Simulation summary

Q: What does HSE06 hybrid DFT give for P3 Sc7 (P6_3mc)?
A: The enthalpy of formation is -1.08 eV per atom.

Task: estimate the HSE06 hybrid DFT result for Pb3SnCd2S6 (P-3m1).
Answer: calculated energy gap 0.96 eV